DFT results

r2SCAN+rVV10 gives SiH2I2 on fluorinated rutile TiO2(110) (5.2 terminal F and 5.2 bridging F per nm²) (adsorbed as the whole molecule, 0.87 per square nanometre) (remark: the gap nearly closes, so it's sensitive to the cell and method; the surface is metastable, as it has a lower form; at best metastable, as a reacted form is lower in r2SCAN+rVV10) a net Bader charge on the adsorbate of 0.09 e and a vacuum level shift on adsorption of -0.15 eV. r2SCAN+rVV10 gives TaCl5 adsorbed on the bare (0001) facet of Ti (adsorbed as the whole molecule, 0.84 per square nanometre) (remark: the slab's magnetism is unchecked; the slab's magnetism is probably much exaggerated; at best metastable, as a reacted form is lower in r2SCAN+rVV10; some Bader basins are ill defined) a net Bader charge on the adsorbate of -2.84 e. rev-vdW-DF2 gives BOC(CH3)(CHC(CH3)(O)) adsorbed on the Rh(100) surface a net Bader charge on the adsorbate of -0.27 e, a work function change on adsorption (one adsorbate per 1.16 nm²) of -0.46 eV and a highest harmonic wavenumber of the adsorbate of 3029 cm-1. r2SCAN+rVV10 gives RuO4 adsorbed on the clean β-Si3N4(0001) surface (adsorbed as the whole molecule, 0.67 per square nanometre) (remark: not fully relaxed; the surface is metastable, as it has a lower form) a net Bader charge on the adsorbate of -2.22 e, a vacuum level shift on adsorption of 0.14 eV and a magnitude of the adsorbate's Hirshfeld spin moment of 0.26 μB.